Computed values

According to PBEsol on HSE06 geometries, Ni on Ge's site in rutile GeO2 [P42/mnm] (charge -1, spin 1/2, about D2h symmetry, nucleus: Ni with 6 O at 1.88 to 2.00 Å, part of the defect and with the most spin) (remark: transition-metal guests' couplings missed their lab check; much of the isotropic part may be the PAW potential's error; the orbital term is left out, and may be large) has an isotropic component of the nickel-61 hyperfine tensor of 40.7 MHz.